DFT results

According to DFT (r2SCAN), Co_Ti at the (001) stacking fault in titanium disilicide (Fddd, orthorhombic) (with a shift of 1/4[110], axes b < a < c) has a magnetic moment of Co at the site nearest the fault plane of 0.32 μ_B and a local magnetic moment on Co in the bulk-like region away from the fault of 0.47 μ_B. At the HSE06 on r2SCAN geometries level, Co migration by the vacancy mechanism in MoP (P-6m2) (on P's site, paired with a vacancy of P) shows a local magnetic moment on Co in the most stable configuration of 2.04 μ_B. According to DFT (r2SCAN), Co substituting for Ti in pentatitanium trisilicide (P6_3/mcm, hexagonal) (the lowest of the inequivalent sites) has a Co site moment, m(Co) of 1.36 μ_B, a relaxation volume of -7.8 Å^3, a shortest Co-Ti interatomic distance of 2.53 Å and a shortest Co-Si interatomic distance of 2.55 Å. At the optB86b-vdW on r2SCAN geometries level, Co substituting for W in tungsten monocarbide (P-6m2, hexagonal) shows a Co site moment, m(Co) of 0.0 μ_B. According to RPBE on r2SCAN geometries, Co substituting for Ta in ditantalum carbide (P-3m1, trigonal) has a Co site moment, m(Co) of 0.0 μ_B. At the optB86b-vdW on r2SCAN geometries level, Co migration by the vacancy mechanism in W (Pm-3n) (on W's site, paired with a vacancy of W) shows a local magnetic moment on Co in the most stable configuration of 0.0 μ_B. According to r2SCAN+rVV10 on rescaled PBEsol geometries, cobalt as a solute on the (110) face of molybdenum (Im-3m, cubic) (unreconstructed, with the step along [1-11], on the vicinal (5 4 -1) surface with terraces 11.5 Å wide, one Co per 8.1 Å of step, with Co attached to the step as an adatom) (remark: relaxed with another moment than this method's) has a Co site moment, m(Co) of 1.7 μ_B. At the DFT (r2SCAN) level, cobalt on an aluminum site at an antiphase domain boundary lying on (110) in IrAl (Pm-3m, cubic) (with a shift of 1/2[1-11], after sliding sideways from the ideal structure) (remark: an electronic state is unsure; a structure wasn't relaxed in its final electronic state) shows a magnetic moment of Co at the site nearest the fault plane of 2.11 μ_B and a local magnetic moment on Co in the bulk-like region away from the fault of 2.04 μ_B.